Calculated properties

Cu₂GeS₂Se₂Zn in Pmn2₁ by r2SCAN meta-GGA => rms displacement of Ge along the a axis at 298 K 0.088 angstrom, rms displacement u_rms of Ge along [010] at T = 298 K 0.088 angstrom, rms vibrational amplitude of germanium in the c direction at 298 K 0.085 angstrom, rms displacement of Se along the a axis at 298 K 0.091 angstrom, rms displacement u_rms of Se along [010] at T = 298 K 0.092 angstrom, rms vibrational amplitude of selenium in the c direction at 298 K 0.092 angstrom
Ca₂MnO₆Zr in P2₁/c by r2SCAN+U => rms displacement of Zr along the a axis at 298 K 0.056 angstrom, rms displacement u_rms of Zr along [010] at T = 298 K 0.055 angstrom, rms vibrational amplitude of zirconium in the c direction at 298 K 0.057 angstrom, rms displacement of O along the a axis at 298 K 0.076 angstrom, rms displacement u_rms of O along [010] at T = 298 K 0.077 angstrom, rms vibrational amplitude of oxygen in the c direction at 298 K 0.078 angstrom
D022 NbAl3 in I4/mmm by r2SCAN meta-GGA => rms vibrational amplitude of niobium in the c direction at 298 K 0.051 angstrom, √⟨u_⊥c²⟩ of Nb at 298 K 0.051 angstrom, rms vibrational amplitude of aluminum in the c direction at 298 K 0.078 angstrom, √⟨u_⊥c²⟩ of Al at 298 K 0.068 angstrom
Cl₇CsTi₂ in P2/c by r2SCAN+U+rVV10 => rms displacement of Cl along the a axis at 298 K 0.146 angstrom, rms displacement u_rms of Cl along [010] at T = 298 K 0.131 angstrom, rms vibrational amplitude of chlorine in the c direction at 298 K 0.139 angstrom
CsRe(H3PO4)(HPO4)2 in P-1 by r2SCAN meta-GGA => rms displacement of O along the a axis at 298 K 0.148 angstrom, rms displacement u_rms of O along [010] at T = 298 K 0.160 angstrom, rms vibrational amplitude of oxygen in the c direction at 298 K 0.136 angstrom
Fe₃O₆Ti in P1 by r2SCAN+U => rms displacement of O along the a axis at 298 K 0.071 angstrom, rms displacement u_rms of O along [010] at T = 298 K 0.072 angstrom, rms vibrational amplitude of oxygen in the c direction at 298 K 0.075 angstrom
FPSrZn in P4/nmm by r2SCAN meta-GGA => rms vibrational amplitude of strontium in the c direction at 298 K 0.094 angstrom, √⟨u_⊥c²⟩ of Sr at 298 K 0.089 angstrom, rms vibrational amplitude of zinc in the c direction at 298 K 0.107 angstrom, √⟨u_⊥c²⟩ of Zn at 298 K 0.096 angstrom, rms vibrational amplitude of phosphorus in the c direction at 298 K 0.090 angstrom, √⟨u_⊥c²⟩ of P at 298 K 0.086 angstrom
MgO₆PtTe in P4₂nm by r2SCAN meta-GGA => rms vibrational amplitude of oxygen in the c direction at 298 K 0.060 angstrom, √⟨u_⊥c²⟩ of O at 298 K 0.080 angstrom
FO₃SeY in P2₁/c by r2SCAN meta-GGA => rms displacement of Y along the a axis at 298 K 0.070 angstrom, rms displacement u_rms of Y along [010] at T = 298 K 0.077 angstrom, rms vibrational amplitude of yttrium in the c direction at 298 K 0.074 angstrom, rms displacement of Se along the a axis at 298 K 0.070 angstrom, rms displacement u_rms of Se along [010] at T = 298 K 0.076 angstrom, rms vibrational amplitude of selenium in the c direction at 298 K 0.083 angstrom
As₂O₄Sn in P2₁/c by r2SCAN meta-GGA => rms displacement of Sn along the a axis at 298 K 0.129 angstrom, rms displacement u_rms of Sn along [010] at T = 298 K 0.105 angstrom, rms vibrational amplitude of tin in the c direction at 298 K 0.132 angstrom, rms displacement of As along the a axis at 298 K 0.119 angstrom, rms displacement u_rms of As along [010] at T = 298 K 0.120 angstrom, rms vibrational amplitude of arsenic in the c direction at 298 K 0.124 angstrom
B₄BiGa₃O₁₂ in R32 by r2SCAN meta-GGA => rms vibrational amplitude of oxygen in the c direction at 298 K 0.090 angstrom, √⟨u_⊥c²⟩ of O at 298 K 0.074 angstrom
Cr₂MnNa₂Se₆ in C2/m by r2SCAN meta-GGA => rms displacement of Na along the a axis at 298 K 0.154 angstrom, rms displacement u_rms of Na along [010] at T = 298 K 0.157 angstrom, rms vibrational amplitude of sodium in the c direction at 298 K 0.134 angstrom, rms displacement of Mn along the a axis at 298 K 0.082 angstrom, rms displacement u_rms of Mn along [010] at T = 298 K 0.081 angstrom, rms vibrational amplitude of manganese in the c direction at 298 K 0.106 angstrom